Simulation summary

When Sn2GeSi2CN8 in Pm, No. 6 is calculated with DFT-PBE (remark: doubtful: the cell and its end members may not have kept one structure), the enthalpy of mixing ΔH_mix from the Pm end members Sn2GeSi3N8 and Sn2GeC3N8 is -4.703 meV/atom.